DFT results

Within MACE-MPA-0 (machine-learned potential), Ge₆Se₅Te (C2/m, monoclinic) (-0.5% uniaxial strain along [010]) is found to have an energy relative to the unstrained cell of 0.097 meV/atom and a uniaxial stress, positive in tension of -0.258 GPa.
ordered W₀.₅Mo₀.₅PSb (Cm, monoclinic) (-2.4% biaxial strain in the (001) plane) was studied in MACE-MPA-0 (machine-learned potential), where its energy relative to the unstrained cell equals 13.56 meV/atom and its mean in-plane stress, positive in tension equals -5.197 GPa.
CrCu₂SiSe₄ (Pmn2₁, orthorhombic) (+3.6% biaxial strain in the (100) plane, other dimensions held) was studied in PET-OMat-S (machine-learned potential), where its energy relative to the unstrained cell equals 21.98 meV/atom and its mean in-plane stress, positive in tension equals 4.145 GPa.
β-lead dioxide (P4₂/mnm, tetragonal) (+0.5% biaxial strain in the (110) plane) was studied in r2SCAN, where its energy relative to the unstrained cell equals 0.680 meV/atom and its mean in-plane stress, positive in tension equals 1.854 GPa.
Within r2SCAN, ZnGaAsS (R3m) (-0.8% biaxial strain in the (0001) plane) is found to have an energy relative to the unstrained cell of 1.442 meV/atom and a mean in-plane stress, positive in tension of -1.375 GPa.
Sc₄YN₅ (R-3m, rhombohedral) (+1% uniaxial strain along [1-100]) was studied in MACE-MPA-0 (machine-learned potential), where its energy relative to the unstrained cell equals 1.316 meV/atom and its uniaxial stress, positive in tension equals 3.462 GPa.
Within SevenNet-0 (machine-learned potential), Sn₂ZrHf₅Ge (Amm2, orthorhombic) (-1.2% uniaxial strain along [010]) is found to have an energy relative to the unstrained cell of 0.557 meV/atom and a uniaxial stress, positive in tension of -0.688 GPa.
AuCa₂O₂I (R-3m, rhombohedral) (+0.75% biaxial strain in the (10-10) plane) was studied in PET-MAD-S 1.6+D3(BJ) (machine-learned potential), where its energy relative to the unstrained cell equals 0.769 meV/atom and its mean in-plane stress, positive in tension equals 0.780 GPa.
Ti4Mo3 (C2/m) (+1.5% biaxial strain in the (100) plane) was studied in PBEsol, where its energy relative to the unstrained cell equals 4.138 meV/atom and its mean in-plane stress, positive in tension equals 2.965 GPa.
ordered Ga₀.₂In₀.₈As₀.₄Sb₀.₆ (I-4m2, tetragonal) (+2% uniaxial strain along [100]) was studied in PBEsol, where its energy relative to the unstrained cell equals 2.235 meV/atom and its uniaxial stress, positive in tension equals 1.192 GPa.
GaAl3P2Sb2 (Cm) (+1% biaxial strain in the (001) plane) was studied in r2SCAN, where its energy relative to the unstrained cell equals 1.981 meV/atom and its mean in-plane stress, positive in tension equals 1.274 GPa.
Si2CO6 (C2) (+0.5% biaxial strain in the (001) plane) was studied in PBEsol, where its energy relative to the unstrained cell equals 0.111 meV/atom and its mean in-plane stress, positive in tension equals 0.773 GPa.
Within PET-OMat-S (machine-learned potential), Na4AlGaF10 (C2/m) (+3.6% shear strain between [100] and [010]) is found to have an energy relative to the unstrained cell of 0.906 meV/atom and a shear stress of 0.613 GPa.
ordered In₀.₂₅Ga₀.₇₅Sb₀.₅As₀.₅ (P3m1, trigonal) (+3.6% uniaxial strain along [1-100], other dimensions held) was studied in PBEsol, where its energy relative to the unstrained cell equals 9.481 meV/atom and its uniaxial stress, positive in tension equals 3.044 GPa.
Within SevenNet-l3i5 (machine-learned potential), Pd₉Fe₇ (I4/mmm, tetragonal) (-0.5% biaxial strain in the (110) plane) (remark: not the ground state; doubtful: it relaxed to a cell whose proportions differ from the given one's by over 8%) is found to have an energy relative to the unstrained cell of 0.668 meV/atom and a mean in-plane stress, positive in tension of -1.513 GPa.
Within SevenNet-0 (machine-learned potential), Sn₇Ni₂La₃ (Cmmm, orthorhombic) (-1.6% uniaxial strain along [010]) is found to have an energy relative to the unstrained cell of 1.119 meV/atom and a uniaxial stress, positive in tension of -0.890 GPa.
PoSe₂ (R-3m, rhombohedral) (+1% uniaxial strain along [1-100]) was studied in rev-vdW-DF2, where its energy relative to the unstrained cell equals 0.507 meV/atom and its uniaxial stress, positive in tension equals 0.568 GPa.
Within HSE06, ordered CdS₀.₆Te₀.₄ (Imm2, orthorhombic) (+1.5% biaxial strain in the (010) plane) (remark: doubtful: two programs disagree under PBEsol) is found to have an energy relative to the unstrained cell of 3.209 meV/atom.
FeB (iron monoboride) (Cmcm, orthorhombic) (+1.5% uniaxial strain along [010], other dimensions held) was studied in CHGNet 0.3.0 (machine-learned potential), where its energy relative to the unstrained cell equals 1.511 meV/atom and its uniaxial stress, positive in tension equals 3.957 GPa.
ordered In₂.₅Ga₀.₅NAs₂ (Cm, monoclinic) (-3% biaxial strain in the (010) plane) was studied in PBEsol, where its energy relative to the unstrained cell equals 13.73 meV/atom and its mean in-plane stress, positive in tension equals -3.222 GPa.
ordered Ge₀.₄Si₀.₆ (Imma, orthorhombic) (+2% biaxial strain in the (010) plane, other dimensions held) was studied in Tersoff (force field), where its energy relative to the unstrained cell equals 10.92 meV/atom and its mean in-plane stress, positive in tension equals 3.986 GPa.
Within GFN1-xTB (tight binding), Ge₃Sn₈C (P3m1, trigonal) (+3% biaxial strain in the (0001) plane, other dimensions held) (remark: doubtful: it relaxed to a cell whose proportions differ from the given one's by over 8%) is found to have an energy relative to the unstrained cell of 22.48 meV/atom and a mean in-plane stress, positive in tension of 4.030 GPa.
Within MACE-MPA-0 (machine-learned potential), Ni3Cu2Ga (Cmmm) (+3% uniaxial strain along [001], other dimensions held) is found to have an energy relative to the unstrained cell of 6.270 meV/atom and a uniaxial stress, positive in tension of 5.559 GPa.
Fe₂MoB₄ (Immm, orthorhombic) (+2% biaxial strain in the (001) plane) was studied in MACE-MPA-0 (machine-learned potential), where its energy relative to the unstrained cell equals 10.74 meV/atom and its mean in-plane stress, positive in tension equals 9.998 GPa.
kesterite-type CZTSe (-3% uniaxial strain along [100], other dimensions held) was studied in r2SCAN, where its energy relative to the unstrained cell equals 6.011 meV/atom and its uniaxial stress, positive in tension equals -2.708 GPa.
Within PET-MAD-S 1.6 (machine-learned potential), V₂NbTiN₄ (P4/mmm, tetragonal) (-1% biaxial strain in the (110) plane) is found to have an energy relative to the unstrained cell of 3.944 meV/atom and a mean in-plane stress, positive in tension of -6.880 GPa.
Zn₃CdMg₃O₇ (R3m, rhombohedral) (-2.4% biaxial strain in the (0001) plane) was studied in MACE-MPA-0 (machine-learned potential), where its energy relative to the unstrained cell equals 10.13 meV/atom and its mean in-plane stress, positive in tension equals -5.403 GPa.
cubic CsPbCl3 (Pm-3m) (+1% biaxial strain in the (001) plane) was studied in vdW-DF-C09, where its energy relative to the unstrained cell equals 1.555 meV/atom and its mean in-plane stress, positive in tension equals 0.683 GPa.
Within MACE-MPA-0 (machine-learned potential), Ir3AgCu2 (P3m1) (+0.5% biaxial strain in the (10-10) plane) is found to have an energy relative to the unstrained cell of 0.762 meV/atom and a mean in-plane stress, positive in tension of 1.685 GPa.
Within PET-MAD-S 1.6 (machine-learned potential), ordered Sc₀.₆In₀.₂Al₀.₂N (R3m, rhombohedral) (-1.5% biaxial strain in the (10-10) plane) is found to have an energy relative to the unstrained cell of 7.170 meV/atom and a mean in-plane stress, positive in tension of -7.232 GPa.
Within MACE-MPA-0 (machine-learned potential), GaNi₇As₂ (I4/mmm, tetragonal) (+2% biaxial strain in the (001) plane, other dimensions held) is found to have an energy relative to the unstrained cell of 10.27 meV/atom and a mean in-plane stress, positive in tension of 6.163 GPa.
Pd₄RhSc₅ (P4/mmm, tetragonal) (-1% biaxial strain in the (100) plane) was studied in PBEsol (remark: doubtful), where its energy relative to the unstrained cell equals 2.054 meV/atom.